Calculated properties

crystal, method, remark, result
"a-Si₀.₈₁₃C₀.₁₈₇:H (25 at.% H, 2.013 g/cc)", r2SCAN+rVV10, a learned potential made the glass, Young's modulus (Y) 81.753 GPa; avg. bond length 2.232 Å; E_form 0.198 eV/atom; pressure -1.453 GPa
amorphous Zr71Au19Cu10, DFT-r2SCAN, a learned potential made the glass, ρ 8.61 g/cm^3